Crystal & System & Functional & Remark & Thermodynamic charge transition level ε(+1/0) referenced to the Si0.75Ge0.25 valence band maximum [eV] \\
\hline
interstitial Ge near the interface of HfO2/SiO2 on Si0.75Ge0.25(001) strained to Si & 1.4 Å into the amorphous SiO2 from interface 4, the lower (001) face of Si0.75Ge0.25 against SiO2, bonded to 3 O at charge +2, bonded to 1 H + 1 O + 2 Si at charge 0 & TASK & one site in one model; one charge is only metastable; the defect moves or rebonds away from this site; not converged with the cell's size; its depth differs with its charge; the same calculation in HSE06 missed its lab check & -2.37 \\